With ωB97M-V/C-PCM//B3LYP-D4, we obtain for Si–O bond cleavage in Si(OH)F₂-OSiH₃ (a cluster model of SiO₂) by H₃PO₄ together with H₃O⁺ in aqueous solution (associative route in 1 M pre-associated etchant with 3 extra explicit solvent waters) (remark: this method missed its lab check) a Gibbs energy of the product complex relative to the separated reactants (25 °C) of 51.9 kJ/mol.
With ωB97M-V/C-PCM//B3LYP-D4, we obtain for the cleavage of the Si–Ge bond by aqueous F⁻ in the Si(GeH₃)(OH)₂-GeH₃ cluster model of SiGe (with 6 extra explicit water molecules and 1 M etchant, via an associative route) (remark: this method missed its lab check) a Gibbs energy of the product complex relative to the separated reactants (25 °C) of -79.9 kJ/mol.
With r2SCAN-D4/SMD//B3LYP-D4, we obtain for aqueous-phase rupture of the Zr–N linkage in ZrF₃-NH₂, a molecular model of surface-oxidised zirconium nitride, by H₂O₂ whose O–O bond stays unbroken (1 M etchant, 3 more waters treated explicitly, bond from the metal to the incoming group forms first) (remark: this method missed its lab check; includes the metal's uptake of water; the metal may hold too few waters) a Gibbs energy of the product complex relative to the separated reactants (25 °C) of -180.1 kJ/mol.
Calculations on aqueous Si-O scission with HF as the etching species (Si(OH)₃-OSi(OH)₂F cluster for SiO₂) (with 3 extra explicit water molecules and 1 M etchant, via an associative route) with LC-ωPBE-D3(BJ)/SMD//B3LYP-D4 (remark: this method missed its lab check) yield a Gibbs energy of the product complex relative to the separated reactants (25 °C) of 12.0 kJ/mol.
Calculations on the aqueous cleavage of the Si-O bond of Si(OH)F2-OSiH3 (a cluster model of SiO2) by acid hydrolysis with H3O⁺ (1 further explicit water, etchant at 1 mol/L, associative path) with r2SCAN-D4/SMD//B3LYP-D4 (remark: this method missed its lab check; with so few waters the separated reactants lie too high, so the etchant seems too reactive) yield a Gibbs energy of the product complex relative to the separated reactants (25 °C) of 50.8 kJ/mol.
With ωB97M-V/SMD//B3LYP-D4, we obtain for the aqueous AlCl₂(H₂O)-NHAl(OH)₂(H₂O) + HF₂⁻ reaction (Al–N cleavage, AlN cluster model) (1 M etchant, 3 more waters treated explicitly, bond from the metal to the incoming group forms first) (remark: this method missed its lab check; includes the metal's uptake of water; the metal may hold too few waters; forms with a further bridge, which can be much lower, were left out) a Gibbs energy of the product complex relative to the separated reactants (25 °C) of -113.7 kJ/mol.
Calculations on the Si–C bond-breaking reaction of SiF₃-CH₂Si(OH)₃ (a cluster modeling SiC or SiCO) with F⁻ in water (with 3 extra explicit water molecules and 1 M etchant, via an associative route) with r2SCAN-D4/SMD//B3LYP-D4 (remark: this method missed its lab check) yield a Gibbs energy of the product complex relative to the separated reactants (25 °C) of -117.9 kJ/mol.
Calculations on the aqueous cleavage of the Si-N bond of SiF3-NHSiH3 (a cluster model of silicon nitride) by acid hydrolysis with H3O⁺ (3 further explicit waters, etchant at 1 mol/L, associative path) with ωB97M-V/C-PCM//B3LYP-D4 (remark: this method missed its lab check) yield a Gibbs energy of the product complex relative to the separated reactants (25 °C) of -26.6 kJ/mol.
With ωB97M-V/SMD//B3LYP-D4, we obtain for HF cleavage of the Si-O bond in Si(CH₂OH)(OH)₂-OSiH₃, a cluster model of a low-k film or silane monolayer, in aqueous solution (with 3 extra explicit water molecules and 1 M etchant, via an associative route) (remark: this method missed its lab check) a Gibbs energy of the product complex relative to the separated reactants (25 °C) of 13.4 kJ/mol.
With LC-ωPBE-D3(BJ)/SMD//B3LYP-D4, we obtain for Si–Si bond cleavage by aqueous NH₂O⁻ at the (111)-like SiF-Si corner site of the H-terminated Si10 cage cluster (with 3 extra explicit water molecules and 1 M etchant, via an associative route) (remark: this method missed its lab check) a Gibbs energy of the product complex relative to the separated reactants (25 °C) of -93.5 kJ/mol.
Calculations on aqueous Si-O scission with H₃PO₄ as the etching species (SiF₃-OSiH₃ cluster for SiO₂) (with 3 extra explicit water molecules and 1 M etchant, via an associative route) with r2SCAN-D4/SMD//B3LYP-D4 (remark: this method missed its lab check) yield a Gibbs energy of the product complex relative to the separated reactants (25 °C) of 18.1 kJ/mol.
With PBE0-D3(BJ)/SMD//B3LYP-D4, we obtain for aqueous Si-O scission with HF as the etching species (SiF₃-OSiF₃ cluster for SiO₂) (with 3 extra explicit water molecules and 1 M etchant, via an associative route) (remark: this method missed its lab check) a Gibbs energy of the product complex relative to the separated reactants (25 °C) of 2.6 kJ/mol.
With LC-ωPBE-D3(BJ)/SMD//B3LYP-D4, we obtain for In–P oxidation by H₂O₂(aq) in InP modeled as the In(OH)₂(H₂O)-PH₂ cluster (no extra waters treated explicitly, 1 molar etchant, oxidation in multiple steps) (remark: this method missed its lab check; includes the metal's uptake of water; the metal may hold too few waters) a Gibbs energy of the product complex relative to the separated reactants (25 °C) of -324.7 kJ/mol.
With LC-ωPBE-D3(BJ)/SMD//B3LYP-D4, we obtain for the aqueous cleavage of the Sn-O bond of Sn(OH)3-OSn(OH)3 (a cluster model of SnO2) by HF (1 further explicit water, etchant at 1 mol/L, a path on which the metal first binds the new group) (remark: this method missed its lab check; includes the metal's uptake of water; the metal may hold too few waters; forms with a further bridge, which can be much lower, were left out) a Gibbs energy of the product complex relative to the separated reactants (25 °C) of -31.9 kJ/mol.
Calculations on aqueous Si-N bond rupture in the Si(OSiH₃)₂(NH₂)-NHSiH₃ cluster model of Si oxynitride with H₃PO₄ and H₃O⁺ as co-reactants (associative route in 1 M pre-associated etchant with 3 extra explicit solvent waters) with ωB97M-V/C-PCM//B3LYP-D4 (remark: this method missed its lab check) yield a Gibbs energy of the product complex relative to the separated reactants (25 °C) of -44.0 kJ/mol.
Calculations on the Ga-O bond-breaking step in the wet etch of Ga(OH)₂(H₂O)-OSi(OH)₃ (cluster model of Ga silicate) by aqueous HF with H₃O⁺ (3 extra explicit H2O, [preassociated etchant] = 1 M, via initial coordination of the entering group to the metal) with PBE0-D3(BJ)/SMD//B3LYP-D4 (remark: this method missed its lab check; includes the metal's uptake of water; the metal may hold too few waters; forms with a further bridge, which can be much lower, were left out) yield a Gibbs energy of the product complex relative to the separated reactants (25 °C) of -30.0 kJ/mol.